Simulation summary

[DFT (r2SCAN)] Al2Ga2Se3STe2 (space group Pm), 2 + 2 superlattice: electron effective mass = 0.46 electron masses
[DFT (PBEsol)] monoclinic Li₃AgH₄Se₄ (space group P2, No. 3): electron effective mass = 0.35 electron masses
[DFT (PBEsol)] monoclinic Rb₂Al₂BiAsH₂ (space group Pm, No. 6), m/n superlattice, m = 1, n = 1: electron effective mass = 0.13 electron masses
[DFT (PBEsol)] orthorhombic LiLa₂AuO₂TeS (space group Pmm2, No. 25), m/n superlattice, m = 1, n = 1 (remark: doubtful): electron effective mass = 0.30 electron masses
[mBJ] cubic ordered Mg₀.₇₅Zn₀.₂₅Se (space group P4̄3m, No. 215): electron effective mass = 0.25 electron masses
[MS0] rhombohedral KNbO3 (space group R3m): electron effective mass = 1.02 electron masses
[EV93] orthorhombic CuAgC₄N₆ (space group Amm2, No. 38), m/n superlattice, m = 2, n = 2: electron effective mass = 0.51 electron masses
[PBEsol+D3] rhombohedral CsBrCl₂ (space group R3̄m, No. 166): electron effective mass = 0.87 electron masses
[DFT (r2SCAN)] tetragonal RbKBa₂P₂ (space group P4̄m2, No. 115), m/n superlattice, m = 1, n = 1: electron effective mass = 0.28 electron masses
[mBJ] tetragonal B₂AsP (space group P4̄m2, No. 115), m/n superlattice, m = 1, n = 1 (remark: doubtful): electron effective mass = 0.34 electron masses
[DFT (PBEsol)] MgGeSbAs (space group P-4), 2 + 2 superlattice: electron effective mass = 0.05 electron masses
[DFT (r2SCAN)] monoclinic BaCaZrPbO₆ (space group Cm, No. 8), m/n superlattice, m = 1, n = 1: electron effective mass = 0.42 electron masses
[DFT (r2SCAN)] orthorhombic Ba₂Sr₂SeSTe₂ (space group Pmm2, No. 25), m/n superlattice, m = 1, n = 1 (remark: doubtful): electron effective mass = 0.40 electron masses
[MGGAC] fergusonite LuNbO₄ (space group C2/c, No. 15) (remark: doubtful): electron effective mass = 1.74 electron masses
[TASK] cubic InBr (space group Fm3̄m, No. 225): electron effective mass = 0.31 electron masses
[DFT (r2SCAN)] tetragonal SrLiCuO₂ (space group P4̄m2, No. 115), m/n superlattice, m = 2, n = 2: electron effective mass = 0.59 electron masses